Calculated properties

## cubic ScZr$_3$O (Pm$\bar{3}$m)
the RPA on formation and cohesion (on r2SCAN's orbitals) results
remark: from hcp Zr
formation energy E$_f$ at the RPA level: -1.14 eV atom⁻¹

## rock-salt ZrN (Fm-3m)
the RPA on formation and cohesion (on r2SCAN's orbitals) results
remark: from hcp Zr
formation energy E$_f$ at the RPA level: -1.85 eV atom⁻¹
experiment: formation enthalpy = -87 kcal/mol (298 K)

## orthorhombic ZrNb$_2$C$_2$ (Immm)
the RPA on formation and cohesion (on r2SCAN's orbitals) results
remark: from hcp Zr
formation energy E$_f$ at the RPA level: -0.75 eV atom⁻¹